Relaxed structures from a DFT study of these cases:
- S on Ni's site in NiSi (Pnma)
- S on Si's site in NiSi (Pnma)
- an added S atom in NiSi (Pnma)

They can include metastable forms and reference structures, such as a clean host or a free molecule. Learned potentials proposed many of the starting structures, and made any amorphous part.

A periodic cell (Ni96SSi96), relaxed in r2SCAN:
193
Lattice="-10.2237 10.0283 0 10.2237 10.0283 0 0 -10.0283 -11.1466" pbc="T T T"
Si 0.913 -5.858 -10.697
Si -4.193 -2.514 -10.661
Si 0.913 -2.499 -10.697
Si 6.029 -2.504 -10.677
Si -9.319 0.835 -10.684
Si -4.187 0.824 -10.665
Si 0.905 0.837 -10.684
Si 6.037 0.847 -10.665
Si -4.195 4.176 -10.677
Si 6.031 4.185 -10.661
Si 0.908 4.16 -10.608
Si 0.908 7.539 -10.608
Ni -2.59 -4.178 -10.08
Ni 2.537 -4.178 -10.139
Ni -7.709 -0.83 -10.078
Ni -2.594 -0.849 -10.084
Ni 2.519 -0.811 -10.131
Ni 7.624 -0.84 -10.081
Ni -7.705 2.482 -10.131
Ni -2.6 2.511 -10.081
Ni 2.514 2.502 -10.078
Ni 7.63 2.52 -10.084
Ni -2.612 5.85 -10.067
Ni 2.52 5.85 -10.058
Ni -0.053 -7.526 -9.424
Ni -0.034 -4.178 -9.432
Ni -5.148 -0.851 -9.401
Ni -0.053 -0.831 -9.424
Ni 5.085 -0.823 -9.414
Ni -5.139 2.494 -9.414
Ni -0.055 2.495 -9.392
Ni 5.076 2.522 -9.401
Ni -5.151 5.85 -9.42
Ni -0.048 5.85 -9.388
Ni 5.079 5.85 -9.385
Ni -0.055 9.205 -9.392
Si 3.489 -2.471 -8.883
Si -6.735 4.142 -8.883
Si -1.632 -5.842 -8.809
Si -1.632 -2.514 -8.809
Si -6.739 0.825 -8.828
Si -1.656 0.832 -8.821
Si 3.484 0.847 -8.828
Si 8.568 0.839 -8.821
Si -1.658 4.178 -8.801
Si 3.471 4.177 -8.802
Si -1.658 7.522 -8.801
Si 3.471 7.523 -8.802
Si 1.721 -4.178 -8.038
Si 1.635 -0.755 -7.966
Si -8.589 2.426 -7.966
Si -3.463 -0.85 -7.891
Si -3.48 2.508 -7.881
Si 1.637 2.521 -7.894
Si 6.761 2.521 -7.891
Si -3.487 5.85 -7.886
Si 1.642 5.85 -7.874
Si 6.768 5.85 -7.883
Si -3.48 9.191 -7.881
Si 1.637 9.179 -7.894
Ni 0.062 -5.858 -7.32
Ni 0.062 -2.499 -7.32
Ni -5.059 0.81 -7.309
Ni 0.024 0.865 -7.305
Ni 5.165 0.862 -7.309
Ni -5.082 4.187 -7.304
Ni 0.031 4.184 -7.299
Ni 5.161 4.189 -7.294
Ni -5.082 7.512 -7.304
Ni 0.031 7.516 -7.299
Ni 5.161 7.511 -7.294
Ni 0.024 10.834 -7.305
Ni 2.647 -2.326 -6.74
Ni -7.577 3.998 -6.74
Ni -2.498 -2.507 -6.608
Ni -2.513 0.834 -6.627
Ni 2.597 0.872 -6.638
Ni -2.55 4.187 -6.609
Ni 2.595 4.175 -6.611
Ni 7.726 4.178 -6.608
Ni -2.55 7.513 -6.609
Ni 2.595 7.524 -6.611
Ni 2.597 10.828 -6.638
Ni -2.513 10.866 -6.627
Si -6.158 5.85 -6.102
Si -0.952 -4.178 -6.049
Si -0.93 -0.819 -6.048
Si 4.225 -0.798 -6.041
Si -5.998 2.469 -6.041
Si -0.938 2.53 -6.027
Si 4.211 2.521 -6.026
Si -0.933 5.85 -6.028
Si 4.201 5.85 -6.021
Si -0.938 9.17 -6.027
Si 4.211 9.179 -6.026
Si -0.93 12.519 -6.048
Ni -8.855 5.85 -5.861
Si 0.961 -2.19 -5.135
Si -4.186 0.81 -5.116
Si 0.897 0.888 -5.121
Si -4.242 4.186 -5.098
Si 0.909 4.184 -5.105
Si 6.038 4.185 -5.099
Si -4.242 7.514 -5.098
Si 0.909 7.516 -5.105
Si 6.038 7.515 -5.099
Si 0.897 10.811 -5.121
Si -4.186 10.89 -5.116
Si 0.961 13.889 -5.135
Ni -2.591 -0.833 -4.506
Ni 2.545 -0.684 -4.517
Ni -2.612 2.517 -4.512
Ni 2.523 2.514 -4.514
Ni -2.628 5.85 -4.523
Ni 2.517 5.85 -4.513
Ni 7.648 5.85 -4.5
Ni -2.612 9.182 -4.512
Ni 2.523 9.185 -4.514
Ni 2.545 12.383 -4.517
Ni -2.591 12.533 -4.506
Si -7.617 5.85 -4.058
Ni -5.232 5.85 -3.863
Ni -0.058 -0.766 -3.791
Ni -5.122 2.463 -3.843
Ni -0.049 2.528 -3.829
Ni 5.086 2.52 -3.826
Ni -0.041 5.85 -3.837
Ni 5.086 5.85 -3.829
Ni -5.122 9.237 -3.843
Ni -0.049 9.172 -3.829
Ni 5.086 9.18 -3.826
Ni -0.058 12.465 -3.791
Ni -0.053 15.878 -3.845
Si -1.661 0.86 -3.238
Si 3.49 0.895 -3.195
Si -6.721 3.927 -3.167
Si -1.659 4.194 -3.249
Si 3.478 4.184 -3.246
Si -1.659 7.506 -3.249
Si 3.478 7.516 -3.246
Si 8.597 7.528 -3.238
Si -6.721 7.772 -3.167
Si -1.661 10.84 -3.238
Si 3.49 10.804 -3.195
Si -1.627 14.2 -3.238
Si -3.461 2.513 -2.307
Si 1.637 2.523 -2.317
Si -3.498 5.85 -2.343
Si 1.644 5.85 -2.321
Si 6.761 5.85 -2.313
Si -8.588 9.247 -2.277
Si -3.461 9.186 -2.307
Si 1.637 9.177 -2.317
Si 6.771 9.183 -2.311
Si -3.452 12.545 -2.311
Si 1.636 12.481 -2.277
S 1.419 15.878 -2.125
Ni 0.027 0.867 -1.722
Ni -5.068 4.184 -1.699
Ni 0.033 4.186 -1.74
Ni 5.16 4.176 -1.731
Ni -5.068 7.516 -1.699
Ni 0.033 7.513 -1.74
Ni 5.16 7.524 -1.731
Ni 0.027 10.833 -1.722
Ni -5.048 10.866 -1.71
Ni 5.176 10.862 -1.71
Ni 0.044 14.165 -1.68
Ni 0.044 17.591 -1.68
Ni 2.601 4.183 -1.054
Ni 2.601 7.517 -1.054
Ni -2.529 4.196 -1.05
Ni -7.631 7.54 -0.992
Ni -2.529 7.504 -1.05
Ni 7.718 7.508 -1.042
Ni 2.606 10.832 -1.029
Ni -7.618 10.896 -1.029
Ni -2.516 10.863 -1.042
Ni 7.708 10.865 -1.042
Ni -2.505 14.22 -1.042
Ni 2.593 14.188 -0.992
Si -0.928 2.526 -0.464
Si -0.92 5.85 -0.466
Si 4.225 5.85 -0.479
Si -0.928 9.174 -0.464
Si 4.219 9.19 -0.462
Si -6.005 12.538 -0.462
Si -6.012 5.85 -0.412
Si -6.034 9.197 -0.444
Si 9.304 9.211 -0.444
Si -0.919 12.517 -0.444
Si 4.19 12.531 -0.444
Si -0.936 15.878 -0.411

A periodic cell (Ni96SSi96), relaxed in r2SCAN:
193
Lattice="-10.2237 10.0283 0 10.2237 10.0283 0 0 -10.0283 -11.1466" pbc="T T T"
Si 0.912 -5.862 -10.705
Si -4.19 -2.514 -10.652
Si 0.914 -2.505 -10.698
Si 6.035 -2.514 -10.691
Si -9.325 0.836 -10.686
Si -4.187 0.828 -10.664
Si 0.899 0.827 -10.683
Si 6.032 0.835 -10.664
Si -4.185 4.18 -10.69
Si 0.907 4.157 -10.657
Si 6.017 4.182 -10.668
Si 0.892 7.547 -10.642
Ni -2.598 -4.186 -10.088
Ni 2.534 -4.183 -10.143
Ni -2.597 -0.85 -10.075
Ni -7.709 -0.82 -10.074
Ni 2.52 -0.811 -10.137
Ni 7.612 -0.84 -10.08
Ni -7.705 2.477 -10.141
Ni -2.6 2.507 -10.086
Ni 2.509 2.491 -10.08
Ni 7.623 2.518 -10.085
Ni -2.587 5.847 -10.098
Ni 2.502 5.856 -10.084
Ni -0.061 -7.522 -9.43
Ni -0.039 -4.186 -9.435
Ni -5.141 -0.846 -9.39
Ni -0.056 -0.842 -9.423
Ni 5.079 -0.844 -9.422
Ni -5.138 2.505 -9.422
Ni -0.051 2.498 -9.405
Ni 5.078 2.51 -9.383
Ni -5.151 5.85 -9.433
Ni -0.04 5.845 -9.417
Ni 5.064 5.849 -9.391
Ni -0.06 9.203 -9.397
Si 3.477 -2.477 -8.883
Si -6.745 4.141 -8.887
Si -1.647 -5.845 -8.815
Si -1.638 -2.524 -8.811
Si -6.733 0.831 -8.833
Si -1.653 0.835 -8.819
Si 3.484 0.833 -8.826
Si 8.566 0.834 -8.823
Si -1.649 4.177 -8.82
Si 3.464 4.177 -8.817
Si -1.652 7.515 -8.818
Si 3.467 7.525 -8.812
Si 1.717 -4.185 -8.039
Si 1.63 -0.765 -7.964
Si -8.596 2.419 -7.98
Si -3.457 -0.847 -7.881
Si -3.483 2.512 -7.887
Si 1.637 2.509 -7.895
Si 6.763 2.512 -7.883
Si -3.474 5.847 -7.917
Si 1.633 5.847 -7.885
Si 6.756 5.849 -7.89
Si -3.492 9.174 -7.884
Si 1.64 9.182 -7.899
Ni 0.048 -5.861 -7.333
Ni 0.054 -2.509 -7.316
Ni -5.061 0.81 -7.305
Ni 5.161 0.848 -7.304
Ni 0.024 0.861 -7.307
Ni -5.085 4.202 -7.32
Ni 0.032 4.181 -7.307
Ni 5.154 4.181 -7.3
Ni -5.09 7.488 -7.305
Ni 0.03 7.514 -7.308
Ni 5.157 7.513 -7.3
Ni 0.024 10.826 -7.308
Ni 2.633 -2.343 -6.74
Ni -7.586 3.977 -6.738
Ni -2.5 -2.513 -6.61
Ni -2.522 0.844 -6.62
Ni 2.597 0.854 -6.631
Ni -2.537 4.19 -6.628
Ni 2.593 4.177 -6.625
Ni 7.717 4.182 -6.612
Ni -2.543 7.5 -6.622
Ni 2.591 7.514 -6.623
Ni -2.523 10.844 -6.628
Ni 2.597 10.838 -6.639
Si -0.934 -0.819 -6.051
Si -6 2.474 -6.063
Si -6.198 5.836 -6.093
Si -0.958 12.499 -6.071
Si -0.946 -4.184 -6.041
Si 4.217 -0.819 -6.042
Si -0.933 2.526 -6.03
Si 4.205 2.513 -6.031
Si -0.924 5.847 -6.03
Si 4.204 5.847 -6.028
Si -0.936 9.164 -6.032
Si 4.202 9.178 -6.031
Ni -8.847 5.821 -5.859
Si 0.887 13.865 -5.177
Si 0.929 -2.218 -5.124
Si -4.201 0.832 -5.099
Si 0.91 0.876 -5.12
Si -4.226 4.199 -5.137
Si 0.908 4.18 -5.111
Si 6.032 4.177 -5.102
Si -4.228 7.521 -5.119
Si 0.905 7.508 -5.113
Si 6.034 7.512 -5.103
Si 0.92 10.813 -5.119
Si -4.194 10.87 -5.11
Ni -2.601 -0.828 -4.512
Ni 2.542 -0.757 -4.5
Ni -2.617 2.535 -4.521
Ni 2.522 2.518 -4.518
Ni -2.626 5.845 -4.53
Ni 2.518 5.845 -4.519
Ni 7.653 5.846 -4.51
Ni -2.61 9.171 -4.518
Ni 2.517 9.157 -4.522
Ni 2.526 12.443 -4.507
Ni -2.597 12.527 -4.511
Si -7.622 5.832 -4.068
Ni -5.163 2.502 -3.856
Ni -5.209 5.889 -3.896
Ni -0.074 -0.75 -3.801
Ni -0.042 2.519 -3.835
Ni 5.081 2.508 -3.832
Ni -0.037 5.846 -3.838
Ni 5.086 5.845 -3.832
Ni -5.13 9.208 -3.838
Ni -0.047 9.172 -3.836
Ni 5.082 9.178 -3.834
Ni -0.071 12.441 -3.8
Ni 0.044 15.862 -3.798
Si -1.655 7.5 -3.25
Si 8.607 7.519 -3.264
Si -1.616 14.204 -3.255
Si -1.677 0.872 -3.243
Si 3.487 0.872 -3.216
Si -1.655 4.191 -3.246
Si 3.48 4.182 -3.25
Si 3.48 7.505 -3.245
Si -1.678 10.828 -3.242
Si 3.476 10.799 -3.226
S -6.759 3.999 -3.129
Si -6.74 7.717 -3.108
Si -3.473 2.518 -2.319
Si 1.643 2.51 -2.322
Si -3.497 5.846 -2.349
Si 1.644 5.846 -2.321
Si 6.774 5.847 -2.323
Si -8.597 9.242 -2.296
Si -3.465 9.176 -2.309
Si 1.646 9.178 -2.322
Si 6.764 9.193 -2.319
Si 1.572 12.438 -2.276
Si -3.453 12.535 -2.317
Si 1.454 15.922 -1.938
Ni 0.02 0.863 -1.727
Ni -5.105 4.18 -1.692
Ni 0.041 4.178 -1.744
Ni 5.167 4.172 -1.739
Ni -5.055 7.517 -1.688
Ni 0.034 7.517 -1.741
Ni 5.168 7.518 -1.74
Ni 0.007 10.799 -1.723
Ni -5.052 10.865 -1.719
Ni 5.162 10.872 -1.725
Ni 0.037 14.142 -1.717
Ni 0.015 17.635 -1.71
Ni -2.534 4.195 -1.057
Ni 2.602 4.173 -1.06
Ni 2.604 7.516 -1.057
Ni 7.718 7.521 -1.057
Ni -2.496 14.206 -1.055
Ni -2.531 7.494 -1.05
Ni -7.626 7.602 -0.96
Ni -2.523 10.848 -1.044
Ni -7.622 10.88 -1.038
Ni 2.602 10.857 -1.04
Ni 7.696 10.876 -1.047
Ni 2.574 14.131 -1.025
Si -0.935 2.526 -0.47
Si -0.917 5.844 -0.472
Si 4.222 5.845 -0.486
Si -0.939 9.156 -0.454
Si 4.214 9.19 -0.479
Si -6.004 12.536 -0.47
Si -0.927 12.498 -0.45
Si -0.909 15.881 -0.474
Si -6.031 5.865 -0.419
Si -6.004 9.219 -0.422
Si 9.285 9.231 -0.435
Si 4.229 12.497 -0.389
